First-principles data

HfZrO₄ [Pc, #7], tungsten-for-hafnium substitution adjacent to an yttrium-for-hafnium substitution, polar orthorhombic phase, Hf and Zr in alternate (001) planes, charge -1, spin 1, about C1 symmetry, nucleus: Zr with 7 O at 2.05 to 2.24 Å, 3.43 Å from the atom with the most spin by r2SCAN on HSE06 geometries (remark: not checked against measurements) => ⁹¹Zr quadrupole coupling constant CQ -18.8 MHz
baddeleyite (ZrO₂), lanthanum-for-zirconium substitution adjacent to a titanium-for-zirconium substitution, charge 0, spin 1/2, about C1 symmetry, nucleus: Zr with 7 O at 2.01 to 2.35 Å, 2.16 Å from the atom with the most spin by PBEsol on HSE06 geometries (remark: a lower, rearranged state exists) => ⁹¹Zr quadrupole coupling constant CQ -25.1 MHz, net unpaired spin inside the atomic Voronoi polyhedron -0.003 electrons
zircon (ZrSiO₄), nitrogen-for-oxygen substitution, charge +2, spin 1/2, about C1 symmetry, nucleus: Zr with 7 O at 2.02 to 2.45 Å and 1 N at 2.21 Å, 2.21 Å from the atom with the most spin by PBEsol on HSE06 geometries (remark: a lower, rearranged state exists) => ⁹¹Zr quadrupole coupling constant CQ -28.7 MHz, net unpaired spin inside the atomic Voronoi polyhedron -0.007 electrons
monoclinic HfO₂, nitrogen-for-oxygen substitution adjacent to a zirconium-for-hafnium substitution, charge +2, spin 1/2, on the O site with 3 Hf at a mean 2.08 Å, about C1 symmetry, nucleus: Zr with 6 O at 2.04 to 2.28 Å and 1 N at 2.15 Å, part of the defect, 2.15 Å from the atom with the most spin by DD-PBE0 on HSE06 geometries => ⁹¹Zr quadrupole coupling constant CQ 44.7 MHz, net unpaired spin inside the atomic Voronoi polyhedron -0.006 electrons